Simulation summary

With HSE06 hybrid DFT, we obtain for ordered P2Se0.5Te2.5 in C2/m, monoclinic a formation energy from the elements of 0.24 eV/atom.
Calculations on Hf2ZrCo3Zn3In3 in Imm2 with AM05 (remark: doubtful: it includes the strain energy of another functional's geometry) yield a formation energy from the elements of -0.21 eV/atom.
Calculations on AgZnF3 in Pm-3m with PET-MAD-S 1.6 (machine-learned potential) yield a formation energy from the elements of -2.02 eV/atom.
Calculations on Sc2TiNbGe2 in P-4m2 with BEEF-vdW (remark: doubtful: it includes the strain energy of another functional's geometry) yield a formation energy from the elements of -0.66 eV/atom.
With r2SCAN meta-GGA, we obtain for ordered LaGaTe1.5Se0.5 in Pm, monoclinic a formation energy from the elements of -1.36 eV/atom.
Calculations on intermetallic NbRh3In2 in P4/mmm, tetragonal with DFT-LDA (remark: doubtful: it includes the strain energy of another functional's geometry) yield a formation energy from the elements of -0.40 eV/atom.
Calculations on cadmium thallium chloride (CdTl2Cl2) in I4/mmm, tetragonal with PET-MAD-S 1.6 (machine-learned potential) yield a formation energy from the elements of -0.74 eV/atom.
With DFT (PBEsol), we obtain for K2CdSiTe4 in I-42m, tetragonal a formation energy from the elements of -0.59 eV/atom.
Calculations on intermetallic Ta3CrMo2 in P4/mmm, tetragonal with DFT-LDA yield a formation energy from the elements of -0.11 eV/atom.
Calculations on double perovskite La2FeCoO6 in R-3, rhombohedral with r2SCAN meta-GGA yield a formation energy from the elements of -2.69 eV/atom.
Calculations on Zr4InB2S in P-6m2, hexagonal with DFT-LDA yield a formation energy from the elements of -0.90 eV/atom.
With r2SCAN+rVV10, we obtain for intermetallic TaIr3 in P63/mmc, hexagonal a formation energy from the elements of -0.73 eV/atom.